Simulation summary

Ba₂MgS₂Se₂Sr (Pm), 1 + 1 superlattice
functional: DFT (PBEsol)
cell volume per atom: 28 Å^3/atom

B8 barium monoxide
functional: rigid-ion Morse (force field)
compression modulus: 56 GPa
observed: BaO (NaCl type, Fm-3m): bulk modulus 69 GPa

F₂La₂SSe (P4mm), 1 + 1 superlattice
functional: DFT (PBEsol)
m_e*: 0.43 m_0

BPdPt (Pmn2₁), 1 + 1 superlattice
functional: DFT (r2SCAN)
DOS near E_F (about ±0.4 eV): 0.248 states/eV per atom
Voigt–Reuss–Hill shear modulus: 49.59 GPa
Young's modulus E in the Hill approximation: 137.6 GPa
Poisson's ratio (Hill): 0.388
polycrystalline longitudinal sound velocity: 4.501 km/s
polycrystalline shear wave velocity: 1.927 km/s